* Sc2(CN2)3 (space group R-3c): DFT (r2SCAN) lattice thermal conductivity along a at 300 K by the Boltzmann equation in r2SCAN 4.06 W/(m K), lattice thermal conductivity along b at 300 K by the Boltzmann equation in r2SCAN 4.06 W/(m K), lattice thermal conductivity along c at 300 K by the Boltzmann equation in r2SCAN 6.68 W/(m K), free path beyond which half of the heat is carried at 300 K by the Boltzmann equation in r2SCAN 15.7 nm, mean lattice thermal conductivity with one isotope of each element at 300 K by the Boltzmann equation in r2SCAN 4.94 W/(m K), share of the heat-carrying phonons' scattering that is by four-phonon collisions at 300 K by the Boltzmann equation in r2SCAN 36.5 %
* Ba4Y3AgAl4O15 (space group Cmc21): DFT (r2SCAN) lattice thermal conductivity along a at 300 K by the Boltzmann equation in r2SCAN 1.01 W/(m K), lattice thermal conductivity along b at 300 K by the Boltzmann equation in r2SCAN 1.23 W/(m K), lattice thermal conductivity along c at 300 K by the Boltzmann equation in r2SCAN 1.17 W/(m K), free path beyond which half of the heat is carried at 300 K by the Boltzmann equation in r2SCAN 8.7 nm, mean lattice thermal conductivity with one isotope of each element at 300 K by the Boltzmann equation in r2SCAN 1.14 W/(m K), share of the heat-carrying phonons' scattering that is by four-phonon collisions at 300 K by the Boltzmann equation in r2SCAN 20.6 %
* ordered Mg0.75Hg0.25Se (space group P-43m): r2SCAN+rVV10 lattice thermal conductivity along a at 300 K by the Boltzmann equation in r2SCAN 3.09 W/(m K), lattice thermal conductivity along b at 300 K by the Boltzmann equation in r2SCAN 3.09 W/(m K), lattice thermal conductivity along c at 300 K by the Boltzmann equation in r2SCAN 3.09 W/(m K), free path beyond which half of the heat is carried at 300 K by the Boltzmann equation in r2SCAN 18.3 nm, mean lattice thermal conductivity with one isotope of each element at 300 K by the Boltzmann equation in r2SCAN 3.18 W/(m K), share of the heat-carrying phonons' scattering that is by four-phonon collisions at 300 K by the Boltzmann equation in r2SCAN 26.0 %
* Cu2CdSnSe2S2 (space group C2): DFT (r2SCAN) lattice thermal conductivity along a at 300 K by the Boltzmann equation in r2SCAN 4.13 W/(m K), lattice thermal conductivity along b at 300 K by the Boltzmann equation in r2SCAN 4.19 W/(m K), lattice thermal conductivity along c at 300 K by the Boltzmann equation in r2SCAN 4.52 W/(m K), free path beyond which half of the heat is carried at 300 K by the Boltzmann equation in r2SCAN 153.7 nm, mean lattice thermal conductivity with one isotope of each element at 300 K by the Boltzmann equation in r2SCAN 4.25 W/(m K), share of the heat-carrying phonons' scattering that is by four-phonon collisions in r2SCAN at 300 K 18 %
* CdSb2 (space group P21/c): r2SCAN+rVV10 lattice thermal conductivity along a at 300 K by the Boltzmann equation in r2SCAN 2.41 W/(m K), lattice thermal conductivity along b at 300 K by the Boltzmann equation in r2SCAN 2.17 W/(m K), lattice thermal conductivity along c at 300 K by the Boltzmann equation in r2SCAN 3.22 W/(m K), free path beyond which half of the heat is carried at 300 K by the Boltzmann equation in r2SCAN 119.7 nm, mean lattice thermal conductivity with one isotope of each element at 300 K by the Boltzmann equation in r2SCAN 2.59 W/(m K), share of the heat-carrying phonons' scattering that is by four-phonon collisions at 300 K by the Boltzmann equation in r2SCAN 16.0 %
* Al2WSiON4 (space group P63mc): r2SCAN+rVV10 lattice thermal conductivity along a at 300 K by the Boltzmann equation in r2SCAN 191.65 W/(m K), lattice thermal conductivity along b at 300 K by the Boltzmann equation in r2SCAN 191.65 W/(m K), lattice thermal conductivity along c at 300 K by the Boltzmann equation in r2SCAN 9.54 W/(m K), free path beyond which half of the heat is carried at 300 K by the Boltzmann equation in r2SCAN 148.9 nm, mean lattice thermal conductivity with one isotope of each element at 300 K by the Boltzmann equation in r2SCAN 135.84 W/(m K), share of the heat-carrying phonons' scattering that is by four-phonon collisions at 300 K by the Boltzmann equation in r2SCAN 1.8 %
* YZrO3 (space group C2): DFT (r2SCAN) lattice thermal conductivity along a at 300 K by the Boltzmann equation in r2SCAN 2.91 W/(m K), lattice thermal conductivity along b at 300 K by the Boltzmann equation in r2SCAN 2.71 W/(m K), lattice thermal conductivity along c at 300 K by the Boltzmann equation in r2SCAN 2.73 W/(m K), free path beyond which half of the heat is carried at 300 K by the Boltzmann equation in r2SCAN 33.9 nm, mean lattice thermal conductivity with one isotope of each element at 300 K by the Boltzmann equation in r2SCAN 2.75 W/(m K), share of the heat-carrying phonons' scattering that is by four-phonon collisions at 300 K by the Boltzmann equation in r2SCAN 10.9 %
* ordered AlSb0.25As0.75 (space group P-43m): r2SCAN+rVV10 lattice thermal conductivity along a at 300 K by the Boltzmann equation in r2SCAN 52.69 W/(m K), lattice thermal conductivity along b at 300 K by the Boltzmann equation in r2SCAN 52.69 W/(m K), lattice thermal conductivity along c at 300 K by the Boltzmann equation in r2SCAN 52.69 W/(m K), free path beyond which half of the heat is carried at 300 K by the Boltzmann equation in r2SCAN 371.5 nm, mean lattice thermal conductivity with one isotope of each element at 300 K by the Boltzmann equation in r2SCAN 53.57 W/(m K), share of the heat-carrying phonons' scattering that is by four-phonon collisions at 300 K by the Boltzmann equation in r2SCAN 16.6 %
* ZnTa2O6 (space group P42/mnm): DFT (r2SCAN) lattice thermal conductivity along a at 300 K by the Boltzmann equation in r2SCAN 4.60 W/(m K), lattice thermal conductivity along b at 300 K by the Boltzmann equation in r2SCAN 4.60 W/(m K), lattice thermal conductivity along c at 300 K by the Boltzmann equation in r2SCAN 4.05 W/(m K), free path beyond which half of the heat is carried at 300 K by the Boltzmann equation in r2SCAN 11.9 nm, mean lattice thermal conductivity with one isotope of each element at 300 K by the Boltzmann equation in r2SCAN 4.44 W/(m K), share of the heat-carrying phonons' scattering that is by four-phonon collisions at 300 K by the Boltzmann equation in r2SCAN 14.7 %
* In6S7 (space group P21/m): DFT (r2SCAN) lattice thermal conductivity along a at 300 K by the Boltzmann equation in r2SCAN 0.56 W/(m K), lattice thermal conductivity along b at 300 K by the Boltzmann equation in r2SCAN 1.03 W/(m K), lattice thermal conductivity along c at 300 K by the Boltzmann equation in r2SCAN 0.44 W/(m K), free path beyond which half of the heat is carried at 300 K by the Boltzmann equation in r2SCAN 2.9 nm, mean lattice thermal conductivity with one isotope of each element at 300 K by the Boltzmann equation in r2SCAN 0.68 W/(m K), share of the heat-carrying phonons' scattering that is by four-phonon collisions at 300 K by the Boltzmann equation in r2SCAN 17.0 %
* CsMgH3 (space group P63/mmc): DFT (r2SCAN) lattice thermal conductivity along a at 300 K by the Boltzmann equation in r2SCAN 3.16 W/(m K), lattice thermal conductivity along b at 300 K by the Boltzmann equation in r2SCAN 3.16 W/(m K), lattice thermal conductivity along c at 300 K by the Boltzmann equation in r2SCAN 2.65 W/(m K), free path beyond which half of the heat is carried at 300 K by the Boltzmann equation in r2SCAN 56.2 nm, mean lattice thermal conductivity with one isotope of each element at 300 K by the Boltzmann equation in r2SCAN 3.05 W/(m K), share of the heat-carrying phonons' scattering that is by four-phonon collisions at 300 K by the Boltzmann equation in r2SCAN 12.0 %
* Au3NbTe4 (space group Fmm2): r2SCAN+rVV10 lattice thermal conductivity along a at 300 K by the Boltzmann equation in r2SCAN 0.74 W/(m K), lattice thermal conductivity along b at 300 K by the Boltzmann equation in r2SCAN 0.68 W/(m K), lattice thermal conductivity along c at 300 K by the Boltzmann equation in r2SCAN 0.36 W/(m K), free path beyond which half of the heat is carried at 300 K by the Boltzmann equation in r2SCAN 30.0 nm, mean lattice thermal conductivity with one isotope of each element at 300 K by the Boltzmann equation in r2SCAN 0.59 W/(m K), share of the heat-carrying phonons' scattering that is by four-phonon collisions at 300 K by the Boltzmann equation in r2SCAN 19.4 %
* Pb4AsP3 (space group P-1): r2SCAN+rVV10 lattice thermal conductivity along a at 300 K by the Boltzmann equation in r2SCAN 1.49 W/(m K), lattice thermal conductivity along b at 300 K by the Boltzmann equation in r2SCAN 1.58 W/(m K), lattice thermal conductivity along c at 300 K by the Boltzmann equation in r2SCAN 0.79 W/(m K), free path beyond which half of the heat is carried at 300 K by the Boltzmann equation in r2SCAN 74.4 nm, mean lattice thermal conductivity with one isotope of each element at 300 K by the Boltzmann equation in r2SCAN 1.30 W/(m K), share of the heat-carrying phonons' scattering that is by four-phonon collisions at 300 K by the Boltzmann equation in r2SCAN 11.1 %
* Cu2CdP8 (space group C2/c): r2SCAN+rVV10 (remark: without scattering by electrons; metallic, and in good metals electrons carry most of the heat; the lattice part leaves out scattering by electrons, so may be too high) lattice thermal conductivity along a at 300 K by the Boltzmann equation in r2SCAN 1.25 W/(m K), lattice thermal conductivity along b at 300 K by the Boltzmann equation in r2SCAN 0.91 W/(m K), lattice thermal conductivity along c at 300 K by the Boltzmann equation in r2SCAN 0.99 W/(m K), mean lattice thermal conductivity with one isotope of each element at 300 K by the Boltzmann equation in r2SCAN 1.02 W/(m K), lattice thermal conductivity in its best direction at 300 K by the Boltzmann equation in r2SCAN 1.30 W/(m K)
* K2LiVO4 (space group C2/m): DFT (r2SCAN) lattice thermal conductivity along a at 300 K by the Boltzmann equation in r2SCAN 1.32 W/(m K), lattice thermal conductivity along b at 300 K by the Boltzmann equation in r2SCAN 1.08 W/(m K), lattice thermal conductivity along c at 300 K by the Boltzmann equation in r2SCAN 1.07 W/(m K), free path beyond which half of the heat is carried at 300 K by the Boltzmann equation in r2SCAN 4.1 nm, mean lattice thermal conductivity with one isotope of each element at 300 K by the Boltzmann equation in r2SCAN 1.16 W/(m K), share of the heat-carrying phonons' scattering that is by four-phonon collisions at 300 K by the Boltzmann equation in r2SCAN 34.0 %
* CaPt3O6 (space group C2/m): DFT (r2SCAN) lattice thermal conductivity along a at 300 K by the Boltzmann equation in r2SCAN 23.07 W/(m K), lattice thermal conductivity along b at 300 K by the Boltzmann equation in r2SCAN 27.61 W/(m K), lattice thermal conductivity along c at 300 K by the Boltzmann equation in r2SCAN 10.00 W/(m K), free path beyond which half of the heat is carried at 300 K by the Boltzmann equation in r2SCAN 72.2 nm, mean lattice thermal conductivity with one isotope of each element at 300 K by the Boltzmann equation in r2SCAN 19.18 W/(m K), share of the heat-carrying phonons' scattering that is by four-phonon collisions at 300 K by the Boltzmann equation in r2SCAN 5.0 %